With transition-state theory on optB88-vdW//r2SCAN+rVV10, we obtain for the reaction O-H* + MoCl5 → O-MoCl4* + HCl at a full inhibitor layer of butyl(dimethylamino)dimethylsilane (bound by SiMe2(nBu)(NMe2) + H* → SiC6H15* + C2H7N; 2.7 per nm²) on amorphous Al2O3 with 7.2 OH/nm² (1.11 nm² periodic slab, gas held at 10 Pa) (remark: not checked against measurements; a higher saddle may lie on the way; from a constrained structure, not a true saddle; one patch of a glass that a learned potential made; the slab has a lower form; with estimated vibrations) a log10 of the rate constant of the reaction from the adsorbed state in s⁻¹ (400 °C) of -14.0.

With transition-state theory on optB88-vdW//r2SCAN+rVV10, we obtain for the reaction [C2H2N3]* + Ru(EtCp)2 → EtCp* + [C2H2N3]Ru(EtCp)* (Ru(EtCp)2 = bis(ethylcyclopentadienyl)ruthenium) at a full inhibitor layer of 1,2,4-triazole (bound by triazole → C2H2N3* + ½ H2; 5.6 per nm²) on TiN(100) (clean surface) (1.78 nm² periodic slab, gas held at 10 Pa) (remark: not checked against measurements; from a constrained structure, not a true saddle; with estimated vibrations) a log10 of the rate constant of the reaction from the adsorbed state in s⁻¹ (250 °C) of -72.5.